{"formula": "Y5AsTe4", "sg": "I4/mmm", "xc": "r2SCAN+rVV10", "Y 4d orbital occupancy per atom": 2.2, "As 4s orbital occupancy per atom": 1.5, "occupied As 4s band centre relative to EF [eV]": -11.35, "As 4p orbital occupancy per atom": 4.0, "occupied As 4p band centre relative to EF [eV]": -3.30, "Te 5s orbital occupancy per atom": 1.6}
{"formula": "Ca8Mg2Pd", "sg": "C2/m", "xc": "r2SCAN meta-GGA", "Pd 4d orbital occupancy per atom": 9.7, "occupied Pd 4d band centre relative to EF [eV]": -2.98}